Computed values

MACE-MPA-0 (machine-learned potential) run on IrPdRuSi6 [P3m1] finished: bulk modulus K = 164 GPa
PET-OMat-S (machine-learned potential) run on Ir3Co5 [Cmm2] finished: bulk modulus K = 166 GPa
MACE-MPA-0 (machine-learned potential) run on Zn3Mg4O7 [R3m] finished: bulk modulus K = 161 GPa
GFN1-xTB (tight binding) run on Si3Ge7 [Cm] finished: bulk modulus K = 74 GPa
rev-vdW-DF2 run on MoTiN2 [P4/mmm] finished: bulk modulus K = 310 GPa
PET-OMat-S (machine-learned potential) run on Au7V [Fm-3m] finished: bulk modulus K = 131 GPa
SevenNet-0 (machine-learned potential) run on Pb2TiHfO6 [P4/mmm] finished: bulk modulus K = 171 GPa
PET-OMat-S (machine-learned potential) run on MnCdC2O6 [R-3], on the lattice of MnFeC2O6 finished: bulk modulus K = 139 GPa
DFT (PBEsol) run on Al4As3Sb [R3m] finished: bulk modulus K = 66 GPa
PET-OMAD-S (machine-learned potential) run on Ta2SiC [P4/mmm] finished: bulk modulus K = 220 GPa
GFN1-xTB (tight binding) run on rock salt gallium nitride [Fm-3m], at 10 GPa finished: bulk modulus K = 156 GPa [experiment: GaN (NaCl type, Fm-3m): bulk modulus = 208 GPa (high-pressure phase, equation-of-state fit, high-pressure X-ray diffraction)]
PET-OMat-S (machine-learned potential) run on Fe3CoNi8 [Pmmm] finished: bulk modulus K = 169 GPa